DFT results

According to HSE06, N on O's site with added H near the interface of amorphous Al2O3 on ZnO(11-20) (2.3 Å into the ZnO from interface 1) (remark: one site in one model; shallow levels aren't counted; the passivant doesn't stay bonded at the defect; a more oxidized form may be more stable) has a lowest-energy charge state with the Fermi level at the ZnO valence band edge of 4 e and a q(E_F = E_CBM), ZnO of 0.00 e.